{"compound": "SnPt₃S₄Se₄", "space_group": "Cm, #8", "method": "HSE12+SOC", "computed minimum direct energy gap [eV]": 1.136}
{"compound": "ordered In₀.₂₅Ga₀.₇₅Se₀.₈₇₅S₀.₁₂₅", "space_group": "Cm, #8", "system": "2D sheet, 2 layers", "method": "HISS", "computed minimum direct energy gap [eV]": 2.744}
{"compound": "ordered Ga₀.₂₅Al₀.₇₅As₀.₇₅Sb₀.₂₅", "space_group": "P3m1, #156", "system": "(11-20) surface, 8.2 Å film", "method": "HISS", "computed minimum direct energy gap [eV]": 2.270}
{"compound": "GaAl2P3", "space_group": "P31m", "method": "HSEsol", "computed minimum direct energy gap [eV]": 2.659}
{"compound": "InSbTe2", "space_group": "R3m", "system": "(11-20) surface, 4.3 Å film", "method": "WC", "computed minimum direct energy gap [eV]": 1.107}
{"compound": "MgY₂Te₄", "space_group": "C2/m, #12", "system": "(010) surface, 4.3 Å film", "method": "r²SCAN", "computed minimum direct energy gap [eV]": 2.481}
{"compound": "ordered In₀.₅Ga₁.₅NAs", "space_group": "P3m1, #156", "system": "(11-20) surface, 5.4 Å film", "method": "HSE06", "computed minimum direct energy gap [eV]": 1.491}
{"compound": "In2AlAs3", "space_group": "Cmc21", "method": "N12-SX", "computed minimum direct energy gap [eV]": 1.269}
{"compound": "AgAlS₂ (silver aluminum sulfide)", "space_group": "Pna2₁, #33", "system": "(010) surface, 15.7 Å film", "measured": "bulk AgAlS2 (chalcopyrite, I-42d): band gap 3.13 eV", "method": "HISS", "computed minimum direct energy gap [eV]": 3.758}
{"compound": "CuHgO₂", "space_group": "C2/m, #12", "system": "(010) surface, 6.0 Å film", "method": "PBEsol", "computed minimum direct energy gap [eV]": 0.621}
{"compound": "BaAu₂SiSe₄", "space_group": "I222, #23", "system": "(001) surface, 12.4 Å film", "method": "r²SCAN", "computed minimum direct energy gap [eV]": 1.641}
{"compound": "Ag₂SO₃ (silver sulfite)", "space_group": "P2₁/c, #14", "measured": "optical gap 3.31 eV (powder, UV-vis diffuse reflectance)", "method": "r2SCAN+D4", "computed minimum direct energy gap [eV]": 2.557}